Relaxed structures from a DFT study of the reaction O-H* + O-W(NtBu)2(NMe2)* → (O)2W(NtBu)2* + HNMe2 (later ligand exchange; following O-H* + W(NtBu)2(NMe2)2 → O-W(NtBu)2(NMe2)* + HNMe2; the grafted W is bonded to one O and two OH of the surface) on hydroxylated α-Al2O3(0001), with 15.3 bridging OH per nm²

They can include metastable forms, forms that only their symmetry keeps from distorting, and reference structures, such as a clean host or a free molecule. Many lattices were held, and may come from another functional. Learned potentials proposed many of the starting structures, and made any amorphous part.

A slab (49 Al, 10 C, 44 H, 3 N, 84 O and 1 W atoms), relaxed in r2SCAN+rVV10 with the first 35 atoms held:
191
Lattice="12.5758 0 0 -6.2879 10.891 0 0 0 25" pbc="T T F"
Al 0.001 0 6
Al 8.085 1.556 6
Al 3.594 3.112 6
Al -0.897 4.668 6
Al 7.187 6.224 6
Al 2.696 7.78 6
Al -1.796 9.335 6
O 11.002 0.59 6.137
O 1.299 1.069 6.137
O 3.871 1.453 6.137
O 6.511 2.146 6.137
O 9.383 2.625 6.137
O -0.621 3.009 6.137
O 2.019 3.702 6.137
O 4.892 4.181 6.137
O 7.464 4.565 6.137
O -2.472 5.258 6.137
O 0.401 5.737 6.137
O 2.972 6.121 6.137
O 5.612 6.814 6.137
O -4.091 7.293 6.137
O -1.519 7.677 6.137
O 1.121 8.369 6.137
O 3.994 8.848 6.137
O 6.565 9.233 6.137
O -3.37 9.925 6.137
O -0.498 10.404 6.137
O 2.074 10.788 6.137
Al 5.39 1.038 7.002
Al 0.899 2.594 7.002
Al 8.984 4.149 7.002
Al 4.492 5.705 7.002
Al 0.001 7.261 7.002
Al -4.49 8.817 7.002
Al 3.594 10.373 7.002
Al 2.694 0.516 7.279
Al 10.779 2.073 7.28
Al 6.291 3.63 7.277
Al 1.797 5.191 7.274
Al -2.694 6.744 7.278
Al 5.391 8.298 7.28
Al 0.899 9.854 7.28
O 4.273 0.071 8.283
O 6.785 0.559 8.278
O 9.599 0.931 8.279
O -0.215 1.621 8.284
O 2.294 2.114 8.276
O 5.105 2.487 8.28
O 7.871 3.176 8.282
O 10.385 3.666 8.281
O 0.612 4.042 8.275
O 3.381 4.734 8.267
O 5.894 5.224 8.274
O 8.705 5.596 8.278
O -1.117 6.292 8.276
O 1.396 6.786 8.274
O 4.213 7.156 8.272
O 6.974 7.846 8.278
O -3.094 8.341 8.276
O -0.286 8.715 8.279
O 2.478 9.402 8.281
O 4.991 9.893 8.279
O -4.776 10.268 8.28
Al 3.593 3.116 9.129
Al -0.901 4.669 9.145
Al 7.196 6.222 9.148
Al 8.087 1.55 9.154
Al 2.7 7.783 9.161
Al -1.802 9.337 9.156
Al 6.287 10.886 9.155
Al 5.384 1.037 9.612
Al 0.897 2.584 9.598
Al 8.985 4.144 9.612
Al 4.506 5.712 9.591
Al -0.009 7.277 9.6
Al -4.493 8.815 9.613
Al 3.588 10.363 9.616
O 2.205 3.618 10.435
O 0.207 5.632 10.44
O 2.975 6.344 10.417
O 8.358 0.121 10.464
O 11.184 0.471 10.47
O 1.103 0.963 10.477
O 3.845 1.678 10.467
O 6.695 2.033 10.465
O 9.202 2.517 10.472
O -0.6 3.223 10.485
O 4.707 4.075 10.454
O 7.468 4.783 10.464
O -2.277 5.131 10.467
O 5.812 6.695 10.451
O 8.31 7.179 10.459
O -1.526 7.907 10.456
O 1.302 8.245 10.473
O 3.798 8.733 10.467
O 6.56 9.447 10.468
O -3.193 9.818 10.469
O -0.689 10.302 10.468
Al 1.804 5.243 11.28
Al 2.677 0.516 11.414
Al 10.785 2.064 11.398
Al 6.297 3.626 11.388
Al -2.678 6.735 11.385
Al 5.378 8.272 11.402
Al 0.901 9.849 11.39
Al 8.063 1.573 11.726
Al 3.588 3.118 11.673
Al -0.884 4.677 11.718
Al 7.178 6.239 11.711
Al -1.821 9.367 11.726
Al 6.242 10.859 11.723
Al 2.651 7.769 11.765
O 5.104 2.649 12.542
O 4.224 7.315 12.507
O 4.04 0.003 12.621
O 6.936 0.443 12.608
O 9.603 1.109 12.572
O 2.346 2.112 12.571
O 7.654 3.098 12.628
H 1.097 3.392 12.57
O -1.987 3.549 12.619
O 0.716 4.29 12.616
O 3.232 4.672 12.586
O 6.024 5.118 12.587
H 4.02 5.257 12.553
O 8.716 5.76 12.57
O -1.291 6.205 12.587
O 1.616 6.569 12.638
H -0.541 6.827 12.634
O 6.777 7.756 12.615
O -2.952 8.223 12.589
H 7.531 8.371 12.636
O -0.278 8.876 12.558
O 2.254 9.31 12.628
O 5.114 9.748 12.599
O -4.777 10.46 12.581
H 4.783 0.629 12.668
O -0.455 1.467 12.666
H 0.399 1.911 12.729
H 8.397 3.727 12.658
H 3.032 9.895 12.654
H 7.322 0.149 13.438
H 4.28 7.107 13.449
H 9.768 1.354 13.483
H 2.438 2.347 13.531
H 5.258 2.824 13.471
H -1.621 3.287 13.469
H 6.35 4.862 13.454
H 8.851 6.036 13.478
H -2.635 7.989 13.465
H -0.077 9.07 13.475
H 5.426 9.44 13.454
H -4.589 10.711 13.487
W 1.923 5.485 14.295
H -1.969 5.269 14.698
H -1.233 7.694 14.69
N 2.251 3.531 14.94
H 5.748 7.505 14.905
N 3.331 6.282 15.041
H 3.543 8.924 14.98
H 0.233 2.958 15.055
H 4.329 3.78 15.103
N 0.527 5.857 15.293
H 3.75 2.127 15.468
H 1.378 1.736 15.634
C 1.17 2.819 15.6
C 3.524 3.203 15.566
C -1.769 5.244 15.772
C -1.024 7.635 15.759
C 5.462 7.105 15.883
H 5.858 6.086 15.954
H -0.212 8.331 15.99
C 3.376 8.509 15.979
H -1.511 4.221 16.062
C -0.608 6.198 16.097
C 3.938 7.086 16.077
H 2.296 8.491 16.15
H -2.67 5.534 16.323
H -1.913 7.931 16.325
H 1.011 3.155 16.639
H 3.533 3.44 16.643
H 5.941 7.711 16.659
H 3.843 9.163 16.723
C 3.616 6.492 17.451
H 4.072 5.505 17.555
C -0.266 6.106 17.588
H 2.537 6.385 17.569
H 0.117 5.113 17.834
H 0.493 6.846 17.854
H -1.157 6.296 18.195
H 4 7.135 18.25

A slab (49 Al, 10 C, 44 H, 3 N, 84 O and 1 W atoms), relaxed in r2SCAN+rVV10 with the first 35 atoms held:
191
Lattice="12.5758 0 0 -6.2879 10.891 0 0 0 25" pbc="T T F"
Al 0.001 0 6
Al 8.085 1.556 6
Al 3.594 3.112 6
Al -0.897 4.668 6
Al 7.187 6.224 6
Al 2.696 7.78 6
Al -1.796 9.335 6
O 11.002 0.59 6.137
O 1.299 1.069 6.137
O 3.871 1.453 6.137
O 6.511 2.146 6.137
O 9.383 2.625 6.137
O -0.621 3.009 6.137
O 2.019 3.702 6.137
O 4.892 4.181 6.137
O 7.464 4.565 6.137
O -2.472 5.258 6.137
O 0.401 5.737 6.137
O 2.972 6.121 6.137
O 5.612 6.814 6.137
O -4.091 7.293 6.137
O -1.519 7.677 6.137
O 1.121 8.369 6.137
O 3.994 8.848 6.137
O 6.565 9.233 6.137
O -3.37 9.925 6.137
O -0.498 10.404 6.137
O 2.074 10.788 6.137
Al 5.39 1.038 7.002
Al 0.899 2.594 7.002
Al 8.984 4.149 7.002
Al 4.492 5.705 7.002
Al 0.001 7.261 7.002
Al -4.49 8.817 7.002
Al 3.594 10.373 7.002
Al 2.694 0.517 7.281
Al 10.779 2.073 7.279
Al 6.291 3.63 7.278
Al 1.798 5.188 7.274
Al -2.695 6.745 7.279
Al 5.392 8.298 7.28
Al 0.897 9.855 7.279
O 4.275 0.07 8.279
O 6.786 0.558 8.276
O 9.597 0.93 8.278
O -0.218 1.622 8.277
O 2.294 2.115 8.274
O 5.108 2.488 8.279
O 7.873 3.176 8.281
O 10.384 3.665 8.279
O 0.611 4.044 8.272
O 3.384 4.734 8.268
O 5.895 5.223 8.275
O 8.706 5.595 8.278
O -1.116 6.292 8.277
O 1.397 6.786 8.275
O 4.213 7.155 8.272
O 6.975 7.845 8.277
O -3.094 8.341 8.277
O -0.287 8.715 8.28
O 2.476 9.402 8.28
O 4.989 9.892 8.278
O -4.777 10.265 8.276
Al 3.597 3.113 9.142
Al -0.901 4.666 9.143
Al 7.197 6.224 9.148
Al 8.086 1.55 9.153
Al 2.701 7.784 9.151
Al -1.807 9.342 9.158
Al 6.288 10.886 9.151
Al 5.382 1.037 9.612
Al 0.9 2.576 9.594
Al 8.986 4.143 9.613
Al 4.509 5.703 9.592
Al -0.013 7.281 9.598
Al -4.489 8.822 9.618
Al 3.587 10.365 9.614
O 2.207 3.622 10.416
O 0.213 5.634 10.443
O 2.975 6.345 10.421
O 8.358 0.12 10.464
O 11.178 0.469 10.468
O 1.086 0.949 10.452
O 3.852 1.675 10.455
O 6.701 2.033 10.461
O 9.209 2.518 10.475
O -0.595 3.226 10.479
O 4.696 4.073 10.469
O 7.466 4.781 10.464
O -2.271 5.128 10.47
O 5.811 6.692 10.45
O 8.31 7.176 10.458
O -1.527 7.907 10.457
O 1.3 8.245 10.476
O 3.796 8.732 10.464
O 6.555 9.439 10.466
O -3.199 9.829 10.476
O -0.689 10.303 10.467
Al 1.813 5.226 11.243
Al 10.801 2.062 11.398
Al 6.284 3.624 11.379
Al -2.677 6.731 11.385
Al 5.382 8.272 11.395
Al 0.894 9.852 11.388
Al 2.65 0.567 11.459
Al 8.071 1.578 11.723
Al 3.548 3.06 11.709
Al -0.867 4.671 11.717
Al 7.178 6.238 11.71
Al 2.658 7.78 11.747
Al -1.839 9.378 11.722
Al 6.243 10.856 11.715
O 5.113 2.645 12.532
H 1.175 3.347 12.522
O 4.221 7.314 12.499
O 6.946 0.445 12.615
O 9.614 1.114 12.574
O 2.318 2.091 12.569
O 7.653 3.1 12.629
O -1.964 3.546 12.63
O 0.759 4.257 12.607
O 3.232 4.66 12.606
O 6.02 5.119 12.593
H 4.047 5.208 12.575
O 8.715 5.752 12.571
O -1.281 6.199 12.589
O 1.614 6.58 12.643
H -0.553 6.845 12.624
O 6.774 7.753 12.617
O -2.954 8.214 12.585
H 7.519 8.381 12.649
O -0.287 8.878 12.558
O 2.254 9.31 12.629
O 5.107 9.747 12.595
O -4.793 10.444 12.6
O -2.248 10.889 12.635
H 4.776 0.63 12.675
O -0.418 1.48 12.652
H 0.479 1.871 12.676
H 8.391 3.735 12.66
H 3.034 9.895 12.653
H 7.354 0.141 13.431
H 6.37 4.836 13.443
H 4.303 7.117 13.438
H 5.441 9.445 13.444
H 9.771 1.362 13.486
H 5.329 2.715 13.46
H -1.561 3.254 13.452
H 8.848 6.043 13.474
H -2.649 8.001 13.47
H -0.107 9.115 13.469
H -4.629 10.839 13.46
H 2.356 2.837 13.951
W 1.905 5.484 14.225
H -1.996 5.204 14.682
H -1.236 7.629 14.676
N 2.271 3.398 14.871
H 5.744 7.426 14.882
H 0.262 2.795 14.994
N 3.296 6.242 15.037
H 3.543 8.862 14.962
H 4.338 3.726 15.08
N 0.51 5.788 15.251
H 3.779 2.095 15.577
C 1.171 2.734 15.592
C 3.545 3.167 15.578
C -1.029 7.56 15.745
H 1.415 1.675 15.75
C -1.78 5.168 15.752
H 5.835 5.993 15.914
C 5.456 7.019 15.857
H -1.518 4.141 16.025
H -0.216 8.252 15.983
C 3.396 8.461 15.969
C -0.617 6.119 16.072
C 3.935 7.027 16.067
H 2.32 8.465 16.169
H -2.673 5.45 16.319
H -1.917 7.853 16.313
H 1.005 3.217 16.557
H 3.469 3.522 16.607
H 5.954 7.607 16.636
H 3.895 9.113 16.694
C 3.618 6.447 17.449
H 4.087 5.466 17.569
C -0.26 6.022 17.559
H 2.54 6.332 17.571
H 0.116 5.026 17.805
H 0.505 6.756 17.82
H -1.145 6.216 18.174
H 3.997 7.103 18.238

A slab (49 Al, 8 C, 37 H, 2 N, 84 O and 1 W atoms), relaxed in r2SCAN+rVV10 with the first 35 atoms held:
181
Lattice="12.5758 0 0 -6.2879 10.891 0 0 0 25" pbc="T T F"
Al 0.001 0 6
Al 8.085 1.556 6
Al 3.594 3.112 6
Al -0.897 4.668 6
Al 7.187 6.224 6
Al 2.696 7.78 6
Al -1.796 9.335 6
O 11.002 0.59 6.137
O 1.299 1.069 6.137
O 3.871 1.453 6.137
O 6.511 2.146 6.137
O 9.383 2.625 6.137
O -0.621 3.009 6.137
O 2.019 3.702 6.137
O 4.892 4.181 6.137
O 7.464 4.565 6.137
O -2.472 5.258 6.137
O 0.401 5.737 6.137
O 2.972 6.121 6.137
O 5.612 6.814 6.137
O -4.091 7.293 6.137
O -1.519 7.677 6.137
O 1.121 8.369 6.137
O 3.994 8.848 6.137
O 6.565 9.233 6.137
O -3.37 9.925 6.137
O -0.498 10.404 6.137
O 2.074 10.788 6.137
Al 5.39 1.038 7.002
Al 0.899 2.594 7.002
Al 8.984 4.149 7.002
Al 4.492 5.705 7.002
Al 0.001 7.261 7.002
Al -4.49 8.817 7.002
Al 3.594 10.373 7.002
Al 2.696 0.519 7.276
Al 10.78 2.074 7.278
Al 6.289 3.632 7.279
Al 1.799 5.189 7.279
Al -2.694 6.742 7.279
Al 5.389 8.297 7.281
Al 0.899 9.855 7.277
O 4.274 0.068 8.27
O 6.79 0.563 8.272
O 9.602 0.934 8.274
O -0.213 1.621 8.276
O 2.297 2.113 8.272
O 5.107 2.488 8.275
O 7.871 3.181 8.279
O 10.379 3.677 8.279
O 0.618 4.045 8.276
O 3.377 4.737 8.283
O 5.889 5.227 8.276
O 8.703 5.601 8.284
O -1.113 6.287 8.28
O 1.397 6.78 8.281
O 4.203 7.152 8.287
O 6.971 7.844 8.28
O -3.094 8.337 8.273
O -0.283 8.708 8.274
O 2.48 9.402 8.278
O 4.992 9.891 8.275
O -4.774 10.265 8.276
Al 8.09 1.557 9.147
Al 3.595 3.11 9.148
Al -0.891 4.666 9.141
Al -1.795 9.336 9.136
Al -6.285 10.887 9.146
Al 7.184 6.221 9.153
Al 2.691 7.782 9.163
Al 5.392 1.043 9.601
Al 0.9 2.588 9.603
Al 8.982 4.154 9.61
Al 4.482 5.707 9.616
Al -0.002 7.261 9.614
Al -4.494 8.815 9.606
Al 3.594 10.367 9.605
O 8.367 0.13 10.447
O -0.636 3.224 10.436
O 2.212 3.581 10.449
O -0.685 10.299 10.432
O 11.191 0.47 10.457
O 1.118 0.959 10.458
O 3.874 1.675 10.457
O 6.699 2.038 10.46
O 9.2 2.523 10.462
O 4.71 4.074 10.459
O 7.466 4.792 10.464
O -2.283 5.158 10.49
O 0.209 5.636 10.48
O 2.951 6.345 10.492
O 5.795 6.699 10.467
O 8.297 7.19 10.469
O -1.53 7.883 10.455
O 1.311 8.26 10.456
O 3.805 8.738 10.465
O 6.565 9.452 10.46
O -3.183 9.81 10.456
Al 2.705 0.513 11.379
Al 10.781 2.055 11.379
Al 6.292 3.631 11.388
Al 1.807 5.167 11.39
Al -2.703 6.748 11.397
Al 5.384 8.294 11.392
Al 0.91 9.866 11.358
Al 12.564 0.006 11.711
Al 8.065 1.58 11.717
Al 3.58 3.132 11.712
Al -0.928 4.646 11.695
Al 7.161 6.245 11.721
Al -1.806 9.348 11.686
Al 2.665 7.802 11.751
O 0.635 4.193 12.49
O -0.248 8.889 12.484
O 6.934 0.447 12.581
H 4.842 0.587 12.628
O 9.607 1.092 12.558
O -0.409 1.534 12.602
O 2.459 1.991 12.607
H 0.348 2.146 12.594
O 5.116 2.657 12.565
O 7.665 3.099 12.624
O 10.537 3.53 12.602
O 3.157 4.648 12.601
O 6.045 5.109 12.609
O 8.706 5.781 12.576
O 4.216 7.322 12.558
O 6.763 7.766 12.627
O -2.904 8.211 12.606
H 7.509 8.392 12.646
O 2.277 9.344 12.61
O 5.144 9.78 12.601
H 3.036 9.953 12.634
O -4.757 10.428 12.562
O -2.204 10.864 12.611
H 8.421 3.713 12.651
H 3.879 5.294 12.672
O -1.298 6.15 12.725
O 1.554 6.726 12.73
H 7.308 0.13 13.409
H 2.871 1.698 13.425
H -1.652 3.276 13.445
H 0.793 4.335 13.441
H 6.441 4.824 13.437
H -0.182 9.099 13.431
H 5.513 9.491 13.44
H 9.771 1.353 13.465
H 5.28 2.917 13.473
H 8.845 6.071 13.479
H 4.358 7.507 13.486
H -2.528 8.017 13.472
H -4.606 10.703 13.467
W 0.082 6.662 13.907
H 0.062 2.598 14.794
H 2.419 3.613 14.881
N -0.374 8.046 14.948
H -0.46 10.762 14.905
N 0.388 5.285 14.982
H -2.574 9.561 15.057
H 1.01 10.172 15.728
C -0.164 3.059 15.76
H -1.228 3.319 15.79
C -0.074 10.292 15.815
C 2.178 3.953 15.891
C 0.689 4.312 16
C -0.741 8.925 16.032
C -2.266 9.109 16.005
H 2.792 4.835 16.095
H -2.766 8.142 16.122
H 0.024 2.315 16.541
H 2.436 3.17 16.613
H 6.003 0.072 16.654
H -2.589 9.764 16.821
C 0.39 4.863 17.394
H 0.77 8.19 17.398
C -0.311 8.352 17.381
H -0.67 5.115 17.484
H 0.977 5.762 17.585
H -0.804 7.396 17.562
H 0.634 4.117 18.157
H -0.572 9.039 18.192

A slab (49 Al, 8 C, 37 H, 2 N, 84 O and 1 W atoms), relaxed in r2SCAN+rVV10 with the first 35 atoms held:
181
Lattice="12.5758 0 0 -6.2879 10.891 0 0 0 25" pbc="T T F"
Al 0.001 0 6
Al 8.085 1.556 6
Al 3.594 3.112 6
Al -0.897 4.668 6
Al 7.187 6.224 6
Al 2.696 7.78 6
Al -1.796 9.335 6
O 11.002 0.59 6.137
O 1.299 1.069 6.137
O 3.871 1.453 6.137
O 6.511 2.146 6.137
O 9.383 2.625 6.137
O -0.621 3.009 6.137
O 2.019 3.702 6.137
O 4.892 4.181 6.137
O 7.464 4.565 6.137
O -2.472 5.258 6.137
O 0.401 5.737 6.137
O 2.972 6.121 6.137
O 5.612 6.814 6.137
O -4.091 7.293 6.137
O -1.519 7.677 6.137
O 1.121 8.369 6.137
O 3.994 8.848 6.137
O 6.565 9.233 6.137
O -3.37 9.925 6.137
O -0.498 10.404 6.137
O 2.074 10.788 6.137
Al 5.39 1.038 7.002
Al 0.899 2.594 7.002
Al 8.984 4.149 7.002
Al 4.492 5.705 7.002
Al 0.001 7.261 7.002
Al -4.49 8.817 7.002
Al 3.594 10.373 7.002
Al 2.695 0.519 7.276
Al 10.78 2.074 7.279
Al 6.289 3.632 7.279
Al 1.798 5.188 7.279
Al -2.695 6.742 7.278
Al 5.389 8.298 7.281
Al 0.899 9.855 7.277
O 4.273 0.068 8.27
O 6.79 0.562 8.271
O 9.601 0.934 8.275
O -0.214 1.621 8.277
O 2.296 2.114 8.272
O 5.107 2.489 8.275
O 7.871 3.181 8.279
O 10.379 3.677 8.279
O 0.618 4.045 8.277
O 3.377 4.737 8.283
O 5.89 5.227 8.276
O 8.703 5.601 8.284
O -1.114 6.287 8.28
O 1.397 6.779 8.281
O 4.204 7.152 8.286
O 6.97 7.844 8.281
O -3.094 8.336 8.273
O -0.284 8.707 8.274
O 2.48 9.402 8.278
O 4.991 9.892 8.275
O -4.774 10.265 8.276
Al 8.089 1.557 9.148
Al 3.595 3.109 9.148
Al -0.892 4.666 9.141
Al -1.796 9.336 9.136
Al -6.286 10.887 9.148
Al 7.184 6.22 9.153
Al 2.69 7.782 9.16
Al 5.391 1.042 9.6
Al 0.898 2.59 9.604
Al 8.981 4.153 9.611
Al 4.483 5.707 9.616
Al -0.003 7.26 9.614
Al -4.495 8.814 9.606
Al 3.594 10.368 9.605
O 8.364 0.128 10.448
O -0.638 3.224 10.439
O -0.686 10.298 10.431
O 11.189 0.471 10.459
O 1.115 0.961 10.46
O 3.873 1.676 10.455
O 6.698 2.037 10.46
O 9.199 2.522 10.463
O 2.211 3.582 10.451
O 4.709 4.074 10.46
O 7.465 4.792 10.465
O -2.284 5.158 10.49
O 0.208 5.634 10.479
O 2.954 6.344 10.49
O 5.796 6.699 10.466
O 8.298 7.19 10.47
O -1.531 7.883 10.456
O 1.312 8.259 10.454
O 3.807 8.738 10.463
O 6.565 9.453 10.46
O -3.184 9.809 10.455
Al 2.704 0.513 11.376
Al 10.778 2.054 11.381
Al 6.291 3.63 11.387
Al 1.809 5.169 11.389
Al -2.702 6.749 11.401
Al 5.387 8.295 11.391
Al 0.907 9.863 11.358
Al 12.562 0.009 11.714
Al 8.061 1.577 11.718
Al 3.58 3.131 11.714
Al -0.931 4.647 11.694
Al 7.161 6.245 11.722
Al 2.671 7.805 11.746
Al -1.808 9.348 11.687
O 0.632 4.202 12.492
O -0.251 8.888 12.485
O 6.925 0.445 12.579
H 4.846 0.581 12.626
O 9.601 1.09 12.558
O -0.419 1.531 12.613
O 2.464 1.989 12.609
H 0.335 2.144 12.625
O 5.118 2.655 12.561
O 7.663 3.097 12.626
O 10.535 3.53 12.605
O 3.156 4.643 12.61
O 6.043 5.109 12.609
O 8.705 5.779 12.577
O 4.22 7.321 12.554
O 6.764 7.766 12.627
O -2.906 8.214 12.612
H 7.511 8.391 12.646
O 2.275 9.342 12.608
O 5.143 9.779 12.6
H 3.031 9.955 12.636
O -4.758 10.43 12.562
O -2.206 10.866 12.604
H 8.419 3.71 12.652
H 3.879 5.29 12.675
O -1.303 6.152 12.723
O 1.565 6.719 12.715
H 7.283 0.124 13.412
H 2.901 1.682 13.41
H -1.641 3.271 13.441
H 0.809 4.31 13.44
H 6.438 4.822 13.437
H -0.179 9.088 13.436
H 5.513 9.49 13.439
H 9.767 1.344 13.467
H 5.292 2.899 13.471
H 8.848 6.062 13.482
H 4.371 7.499 13.482
H -2.522 8.027 13.476
H -4.606 10.712 13.465
W 0.099 6.653 13.891
H 1.339 2.781 14.781
N -0.285 8.057 14.938
N 0.4 5.299 14.994
H -1.446 10.431 15.072
H -0.344 2.718 15.322
H 0.269 10.672 15.458
C 0.676 2.969 15.629
H 2.868 4.621 15.6
C -0.679 10.275 15.837
C 0.769 4.432 16.084
H -2.671 8.432 16.103
C -0.532 8.78 16.162
H 0.957 2.298 16.447
C 2.22 4.748 16.471
H 1.566 8.944 16.663
H -0.948 10.845 16.732
H 2.305 5.781 16.817
C -1.833 8.266 16.789
H -1.205 4.452 16.978
H -1.759 7.194 16.988
C 0.642 8.588 17.127
H 2.559 4.081 17.271
C -0.17 4.644 17.275
H 0.768 7.531 17.369
H -0.105 5.669 17.645
H -2.05 8.786 17.727
H 0.09 3.964 18.092
H 0.479 9.144 18.055

A slab (49 Al, 8 C, 37 H, 2 N, 84 O and 1 W atoms), relaxed in r2SCAN+rVV10 with the first 35 atoms held:
181
Lattice="12.5758 0 0 -6.2879 10.891 0 0 0 25" pbc="T T F"
Al 0.001 0 6
Al 8.085 1.556 6
Al 3.594 3.112 6
Al -0.897 4.668 6
Al 7.187 6.224 6
Al 2.696 7.78 6
Al -1.796 9.335 6
O 11.002 0.59 6.137
O 1.299 1.069 6.137
O 3.871 1.453 6.137
O 6.511 2.146 6.137
O 9.383 2.625 6.137
O -0.621 3.009 6.137
O 2.019 3.702 6.137
O 4.892 4.181 6.137
O 7.464 4.565 6.137
O -2.472 5.258 6.137
O 0.401 5.737 6.137
O 2.972 6.121 6.137
O 5.612 6.814 6.137
O -4.091 7.293 6.137
O -1.519 7.677 6.137
O 1.121 8.369 6.137
O 3.994 8.848 6.137
O 6.565 9.233 6.137
O -3.37 9.925 6.137
O -0.498 10.404 6.137
O 2.074 10.788 6.137
Al 5.39 1.038 7.002
Al 0.899 2.594 7.002
Al 8.984 4.149 7.002
Al 4.492 5.705 7.002
Al 0.001 7.261 7.002
Al -4.49 8.817 7.002
Al 3.594 10.373 7.002
Al 2.695 0.519 7.275
Al 10.78 2.074 7.279
Al 6.289 3.632 7.279
Al 1.799 5.188 7.279
Al -2.694 6.742 7.278
Al 5.389 8.297 7.281
Al 0.899 9.855 7.277
O 4.274 0.068 8.269
O 6.79 0.563 8.272
O 9.602 0.934 8.275
O -0.214 1.621 8.276
O 2.297 2.114 8.272
O 5.108 2.489 8.274
O 7.871 3.181 8.28
O 10.379 3.676 8.279
O 0.618 4.045 8.277
O 3.377 4.738 8.282
O 5.889 5.227 8.276
O 8.703 5.601 8.284
O -1.113 6.287 8.279
O 1.398 6.78 8.281
O 4.203 7.152 8.287
O 6.971 7.844 8.281
O -3.094 8.336 8.273
O -0.283 8.708 8.274
O 2.48 9.403 8.278
O 4.992 9.892 8.276
O -4.774 10.265 8.276
Al 8.09 1.557 9.148
Al 3.595 3.11 9.147
Al -0.891 4.666 9.14
Al -1.795 9.336 9.134
Al -6.285 10.887 9.148
Al 7.184 6.221 9.153
Al 2.691 7.783 9.162
Al 5.392 1.043 9.6
Al 0.9 2.589 9.604
Al 8.981 4.153 9.611
Al 4.482 5.708 9.616
Al -0.002 7.26 9.614
Al -4.494 8.814 9.606
Al 3.595 10.368 9.605
O 8.366 0.129 10.447
O -0.637 3.223 10.438
O 2.212 3.584 10.449
O -0.684 10.299 10.431
O 11.191 0.47 10.46
O 1.116 0.959 10.458
O 3.874 1.676 10.452
O 6.698 2.037 10.462
O 9.199 2.523 10.463
O 4.709 4.076 10.46
O 7.466 4.792 10.465
O -2.284 5.157 10.488
O 0.208 5.635 10.479
O 2.952 6.345 10.494
O 5.796 6.7 10.467
O 8.298 7.189 10.47
O -1.529 7.883 10.456
O 1.311 8.26 10.456
O 3.806 8.739 10.464
O 6.565 9.453 10.46
O -3.182 9.809 10.452
Al 2.706 0.514 11.374
Al 10.78 2.054 11.381
Al 6.291 3.631 11.387
Al 1.806 5.169 11.392
Al -2.702 6.748 11.399
Al 5.386 8.295 11.392
Al 0.91 9.865 11.357
Al 12.565 0.008 11.715
Al 8.063 1.579 11.719
Al 3.579 3.132 11.711
Al -0.93 4.645 11.692
Al 7.161 6.245 11.722
Al -1.806 9.348 11.684
Al 2.666 7.803 11.75
O 0.632 4.203 12.492
O -0.248 8.89 12.488
O 6.936 0.444 12.591
H 4.843 0.59 12.626
O 9.605 1.091 12.559
O -0.412 1.533 12.614
O 2.454 1.989 12.588
H 0.348 2.141 12.614
O 5.116 2.655 12.562
O 7.664 3.098 12.625
O 10.536 3.528 12.604
O 3.154 4.644 12.611
O 6.044 5.109 12.61
O 8.705 5.78 12.577
O 4.217 7.323 12.558
O 6.764 7.767 12.627
O -2.903 8.214 12.607
H 7.51 8.392 12.643
O 2.278 9.346 12.609
O 5.145 9.78 12.602
H 3.038 9.955 12.631
O -4.754 10.426 12.559
O -2.202 10.868 12.6
H 8.419 3.712 12.652
H 3.877 5.29 12.68
O -1.306 6.145 12.719
O 1.554 6.732 12.728
H 7.335 0.11 13.401
H 2.839 1.703 13.422
H -1.642 3.27 13.441
H 0.798 4.318 13.442
H 6.442 4.823 13.436
H -0.19 9.106 13.434
H 5.514 9.49 13.44
H 9.769 1.346 13.467
H 5.285 2.908 13.47
H 8.85 6.067 13.48
H 4.358 7.514 13.486
H -2.526 8.031 13.475
H -4.591 10.684 13.467
W 0.077 6.658 13.898
H 2.11 3.265 14.861
N -0.397 8.035 14.943
H -2.175 10.008 14.897
H 0.479 2.579 14.998
N 0.401 5.298 14.989
H 0.203 10.635 15.374
C 1.273 3.1 15.545
H -2.909 8.623 15.739
C -2.167 9.425 15.824
C 0.782 4.449 16.09
C -0.774 8.832 16.084
H 2.782 5.265 16.175
C 0.239 9.973 16.244
H 1.252 9.573 16.336
H 1.604 2.455 16.365
H -1.248 3.783 16.456
H -2.467 10.074 16.653
C 1.935 5.115 16.85
C -0.416 4.221 17.016
H 0.012 10.571 17.132
H 1.628 6.088 17.239
H -1.537 7.176 17.241
C -0.819 7.991 17.359
H -0.752 5.162 17.452
H 0.161 7.558 17.572
H 2.258 4.489 17.687
H -0.148 3.536 17.826
H -1.123 8.6 18.216
